Computed values

Within r2SCAN molecular dynamics, the recoil ejection of O from the surface of aminated monoclinic HfO2(001), with 3.8 bridging NH2 and 3.8 bridging OH per nm² (kick along the outward normal to the O atom, which has 2 O-Hf bonds to the surface and lies 1.25 Å below the highest atom, 1.06 nm² cell at 0 K) (remark: not checked against measurements) is found to have a threshold recoil energy of 10.8 eV and a ratio of the threshold recoil energy to the frozen-atom removal energy of 1.12.

The recoil ejection of Br from the surface of Br/Si(100) at a coverage of 10.2 nm⁻² (substrate initially bare with p(2×2) buckled dimers) (bromine at the very top of the slab, attached through 1 Br–Si bond, recoiling perpendicularly outward, 0 K, 1.18 nm² cell) was studied in r2SCAN molecular dynamics (remark: this method missed its lab check on differences between elements' cohesive energies; may be off, as the trajectory didn't conserve energy well), where its threshold recoil energy (at which the Br leaves as Br3Si) equals 2.95 eV.

Within r2SCAN molecular dynamics, the recoil ejection of Mg from the surface of fluorinated MgO(111), with 13.1 bridging F per nm² (outward normal recoil of Mg (3 Mg-O, 3 Mg-F surface bonds, depth 0.96 Å below the top atom), cell area 0.91 nm², 0 K) (remark: not checked against measurements; it probably has to squeeze past another atom) is found to have a threshold recoil energy of 16.0 eV and a ratio of the threshold recoil energy to the frozen-atom removal energy of 1.26.

Within r2SCAN molecular dynamics, the recoil ejection of H from the surface of amorphous Si2N2O with 1.7 NH2, 3.4 OH and 3.4 NH per nm² (kick along the outward normal to the H atom, which has 1 H-O bond to the surface and lies 1.06 Å below the highest atom, 1.18 nm² cell at 0 K) (remark: not checked against measurements; a weaker kick sends it skimming sideways, and might free it in the end; a learned potential made the glass) is found to have a threshold recoil energy of 7.18 eV and a ratio of the threshold recoil energy to the frozen-atom removal energy of 1.34.